First-principles data

crystal; system; theory; remark; result
gaseous Si(OH)3(OMe); name: trihydroxy(methoxy)silane; ωB97M-V without VV10//ωB97X-D3(BJ); -; dipole moment μ 0.36 D
gaseous Ni(triaz)2; triaz: 1,3-diisopropyltriazenido; PBE0-D3(BJ); a ground state's spin is unsure; "μ 0.14 D; orbital energy of the HOMO -5.78 eV; calculated E_LUMO − E_HOMO 4.74 eV; zero-point energy (ZPE) 1077.4 kJ/mol; absolute entropy at 298 K (standard state) 671 J/(mol K); harmonic wavenumber of the most intense infrared absorption 1408 1/cm"
gaseous Si2I6; from the crystal with space group Pnma, 4 formula units per primitive cell; rev-vdW-DF2; -; "μ 0.00 D; lowest harmonic wavenumber 16 1/cm; d_avg(Si–I) 2.456 angstrom; mean Si-Si bond length 2.355 Å"
gaseous BMe2(dmae); dmae: 2-dimethylaminoethoxo; PBE0-D3(BJ); -; "μ 4.86 D; orbital energy of the HOMO -6.48 eV; calculated E_LUMO − E_HOMO 6.10 eV; zero-point energy (ZPE) 592.0 kJ/mol; absolute entropy at 298 K (standard state) 412 J/(mol K); harmonic wavenumber of the most intense infrared absorption 1168 1/cm"
isolated neutral Mn–Au atom pair; lowest state found, positive when the dipole vector (− to +) points toward Au; scalar-relativistic r2SCAN; -; "electric dipole moment μ(r = 1.3 Å) 1.13 D; electric dipole moment μ(r = 1.4 Å) 0.30 D; electric dipole moment μ(r = 1.5 Å) -0.03 D; electric dipole moment μ(r = 1.6 Å) -0.08 D; electric dipole moment μ(r = 1.8 Å) -0.48 D; electric dipole moment μ(r = 2 Å) -0.95 D"
isolated neutral O–Ti atom pair; lowest state found, positive when the dipole vector (− to +) points toward Ti; scalar-relativistic r2SCAN; -; "electric dipole moment μ(r = 0.125 Å) 4.65 D; electric dipole moment μ(r = 0.15 Å) 4.43 D; electric dipole moment μ(r = 0.2 Å) 3.92 D; electric dipole moment μ(r = 0.25 Å) 3.07 D; electric dipole moment μ(r = 0.3 Å) 1.63 D; electric dipole moment μ(r = 0.35 Å) -0.05 D"
isolated neutral Sb–Cs atom pair; lowest state found, positive when the dipole vector (− to +) points toward Cs; scalar-relativistic r2SCAN; -; "electric dipole moment μ(r = 0.35 Å) 4.28 D; electric dipole moment μ(r = 0.4 Å) 1.35 D; electric dipole moment μ(r = 0.45 Å) 0.11 D; electric dipole moment μ(r = 0.5 Å) -0.56 D; electric dipole moment μ(r = 0.6 Å) 1.14 D; electric dipole moment μ(r = 0.7 Å) 0.28 D"
isolated neutral F–Kr atom pair; lowest state found, positive when the dipole vector (− to +) points toward Kr; scalar-relativistic r2SCAN; -; "electric dipole moment μ(r = 0.15 Å) 0.32 D; electric dipole moment μ(r = 0.2 Å) 0.06 D; electric dipole moment μ(r = 0.25 Å) -0.81 D; electric dipole moment μ(r = 0.3 Å) -0.47 D; electric dipole moment μ(r = 0.35 Å) 0.06 D; electric dipole moment μ(r = 0.4 Å) 0.40 D"
gaseous TaEt4; -; PBE0-D3(BJ); -; "μ 0.00 D; orbital energy of the HOMO -4.12 eV; calculated E_LUMO − E_HOMO 2.88 eV; zero-point energy (ZPE) 661.6 kJ/mol; absolute entropy at 298 K (standard state) 550 J/(mol K); harmonic wavenumber of the most intense infrared absorption 3023 1/cm"
isolated neutral Ag–Pb atom pair; lowest state found, positive when the dipole vector (− to +) points toward Pb; scalar-relativistic r2SCAN; -; "electric dipole moment μ(r = 0.4 Å) 1.23 D; electric dipole moment μ(r = 0.45 Å) -0.46 D; electric dipole moment μ(r = 0.5 Å) -0.74 D; electric dipole moment μ(r = 0.6 Å) 2.20 D; electric dipole moment μ(r = 0.7 Å) 1.41 D; electric dipole moment μ(r = 0.8 Å) 1.09 D"
gaseous IrHCl2(CO)3; -; ωB97X-D3(BJ); -; μ 5.40 D
gaseous Zr(C6H10NO)2(NEt2)2 (C6H10NO has SMILES CN=C(C)C=C(C)[O-]); from the crystal with space group C2/c, 2 formula units per primitive cell; rev-vdW-DF2; -; "μ 4.60 D; d_avg(Zr–O) 2.090 angstrom; d_avg(Zr–N) 2.238 angstrom"
gaseous [ZnCl(NEt2)]2; -; PBE0-D3(BJ); -; "μ 1.02 D; orbital energy of the HOMO -6.97 eV; calculated E_LUMO − E_HOMO 6.36 eV; zero-point energy (ZPE) 739.9 kJ/mol; absolute entropy at 298 K (standard state) 627 J/(mol K); harmonic wavenumber of the most intense infrared absorption 2996 1/cm"
isolated neutral Rb–Zr atom pair; lowest state found, positive when the dipole vector (− to +) points toward Zr; scalar-relativistic r2SCAN; -; "electric dipole moment μ(r = 0.7 Å) -0.98 D; electric dipole moment μ(r = 0.8 Å) -0.95 D; electric dipole moment μ(r = 0.9 Å) -0.65 D; electric dipole moment μ(r = 1 Å) -0.25 D; electric dipole moment μ(r = 1.1 Å) -0.86 D; electric dipole moment μ(r = 1.2 Å) -0.52 D"
gaseous Cu(N(CH3)2)(acac); acac: acetylacetonate; ωB97X-D3(BJ); -; μ 0.32 D
gaseous P(SH)3; name: tris(sulfanyl)phosphine; ωB97M-V without VV10//ωB97X-D3(BJ); -; dipole moment μ 1.60 D
gaseous Ga(NH2)(NMe2)2; -; PBE0-D3(BJ); -; "μ 0.68 D; orbital energy of the HOMO -5.73 eV; calculated E_LUMO − E_HOMO 5.33 eV; zero-point energy (ZPE) 496.4 kJ/mol; absolute entropy at 298 K (standard state) 462 J/(mol K); harmonic wavenumber of the most intense infrared absorption 2964 1/cm"
gaseous MoH(cyclo[CH2CHCHCHCHCHCH])(OC6H5)(CO)2; -; ωB97X-D3(BJ); a species has a lower, rearranged form; μ 4.54 D
gaseous NBr3; -; PBE0-D3(BJ); -; "μ 0.53 D; orbital energy of the HOMO -7.72 eV; calculated E_LUMO − E_HOMO 4.09 eV; zero-point energy (ZPE) 13.2 kJ/mol; absolute entropy at 298 K (standard state) 331 J/(mol K); harmonic wavenumber of the most intense infrared absorption 607 1/cm"
gaseous SiMe2F2; -; PBE0-D3(BJ); -; "μ 2.39 D; orbital energy of the HOMO -8.99 eV; calculated E_LUMO − E_HOMO 8.68 eV; zero-point energy (ZPE) 209.3 kJ/mol; absolute entropy at 298 K (standard state) 337 J/(mol K); harmonic wavenumber of the most intense infrared absorption 945 1/cm"
gaseous [GaEt3]2; -; PBE0-D3(BJ); -; "μ 0.00 D; orbital energy of the HOMO -6.78 eV; calculated E_LUMO − E_HOMO 6.42 eV; zero-point energy (ZPE) 1024.7 kJ/mol; absolute entropy at 298 K (standard state) 690 J/(mol K); harmonic wavenumber of the most intense infrared absorption 3029 1/cm"
isolated neutral Mo–Ba atom pair; lowest state found, positive when the dipole vector (− to +) points toward Ba; scalar-relativistic r2SCAN; -; "electric dipole moment μ(r = 0.8 Å) 3.03 D; electric dipole moment μ(r = 0.9 Å) 4.20 D; electric dipole moment μ(r = 1 Å) 3.88 D; electric dipole moment μ(r = 1.1 Å) 2.52 D; electric dipole moment μ(r = 1.2 Å) 1.14 D; electric dipole moment μ(r = 1.3 Å) 0.56 D"
gaseous O2; name: oxygen; ωB97M-V without VV10//ωB97X-D3(BJ); -; dipole moment μ 0.00 D
gaseous SeMe(vinyl); -; PBE0-D3(BJ); -; "μ 1.03 D; orbital energy of the HOMO -6.05 eV; calculated E_LUMO − E_HOMO 5.77 eV; zero-point energy (ZPE) 209.9 kJ/mol; absolute entropy at 298 K (standard state) 318 J/(mol K); harmonic wavenumber of the most intense infrared absorption 1656 1/cm"
isolated neutral He–B atom pair; lowest state found, positive when the dipole vector (− to +) points toward B; scalar-relativistic r2SCAN; -; "electric dipole moment μ(r = 2 Å) -0.57 D; electric dipole moment μ(r = 2.2 Å) -0.35 D; electric dipole moment μ(r = 2.4 Å) -0.22 D; electric dipole moment μ(r = 2.6 Å) -0.13 D"
gaseous RuH(OC6H5)(chd)(CO)2; chd: 1,3-cyclohexadiene; ωB97X-D3(BJ); -; μ 3.92 D
gaseous SnCl2(CO); -; PBE0-D3(BJ); -; "μ 3.47 D; orbital energy of the HOMO -7.79 eV; calculated E_LUMO − E_HOMO 5.41 eV; zero-point energy (ZPE) 21.8 kJ/mol; absolute entropy at 298 K (standard state) 385 J/(mol K); harmonic wavenumber of the most intense infrared absorption 326 1/cm"
gaseous Ni(CH3C(O)CHC(CH2)O)(acac); acac: acetylacetonate; ωB97X-D3(BJ); a ground state's spin is unsure; μ 1.26 D
gaseous Ag(PMe3); name: (trimethylphosphine)silver; ωB97M-V without VV10//ωB97X-D3(BJ); -; dipole moment μ 5.89 D
gaseous AlCl3(NH3); name: amminetrichloroaluminium; ωB97M-V without VV10//ωB97X-D3(BJ); -; dipole moment μ 6.11 D
isolated neutral Ge–Cs atom pair; lowest state found, positive when the dipole vector (− to +) points toward Cs; scalar-relativistic r2SCAN; -; "electric dipole moment μ(r = 0.7 Å) 1.01 D; electric dipole moment μ(r = 0.8 Å) 1.18 D; electric dipole moment μ(r = 0.9 Å) 2.08 D; electric dipole moment μ(r = 1 Å) 2.96 D; electric dipole moment μ(r = 1.1 Å) 3.61 D; electric dipole moment μ(r = 1.2 Å) 4.04 D"
gaseous GeCl4(PMe3); name: tetrachloro(trimethylphosphine)germanium; ωB97M-V without VV10//ωB97X-D3(BJ); -; dipole moment μ 7.95 D